{"formula": "slab model of the tetragonal ZrO₂ (112) surface (P42/nmc, free-standing, 8 cation layers)", "case": "planes indexed in a 3.6 Å × 3.6 Å × 5.2 Å cell, peroxide-type O adatom coverage of 1 per 37 Å² cell on each face", "xc": "HSE06 on r2SCAN+rVV10 geometries", "remark": "not checked against measurements; the k-mesh can miss a band edge", "ionisation energy (mean of both faces) [eV]": 7.49, "electron affinity (mean of both faces) [eV]": 2.40, "calculated band gap (counting any surface states) [eV]": 5.09}
{"formula": "slab model of the orthorhombic Pca21 Hf₀.₅Zr₀.₅O₂ (101) surface (free-standing, 8 cation layers)", "case": "P ∥ c, alt. Hf/Zr planes, Cl⁻ ads. on (+) face, H⁺ ads. on (−) face, 1 each per 37 Å²", "xc": "HSE06 on r2SCAN+rVV10 geometries", "remark": "not checked against measurements; sensitive to the arrangement of H; the k-mesh can miss a band edge", "ionisation energy (polarization's positive face) [eV]": 7.99, "ionisation energy (polarization's negative face) [eV]": 6.53, "electron affinity (polarization's positive face) [eV]": 2.85, "electron affinity (polarization's negative face) [eV]": 1.38, "calculated band gap (counting any surface states) [eV]": 5.15}
{"formula": "slab model of the tetragonal HfO₂ (110) surface (P42/nmc, free-standing, 6 cation layers)", "case": "hkl for a 3.6 × 3.6 × 5.2 Å cell, adsorbate-free, in-plane cell optimized, symmetry enforced, areas quoted as cleaved", "xc": "HSE06 on r2SCAN+rVV10 geometries", "remark": "not checked against measurements; keeps its phase only while its symmetry is held; the k-mesh can miss a band edge", "ionisation energy (mean of both faces) [eV]": 8.47, "electron affinity (mean of both faces) [eV]": 3.24, "calculated band gap (counting any surface states) [eV]": 5.23}
{"formula": "free-standing (110)-cut membrane of rutile-structured SnO₂ (P42/mnm) comprising 4 cationic layers", "case": "clean slab", "xc": "r2SCAN+rVV10", "remark": "the same calculation in HSE06 missed its lab check; the k-mesh can miss a band edge", "ionisation energy (from the bulk band edge, mean of both faces) [eV]": 8.32}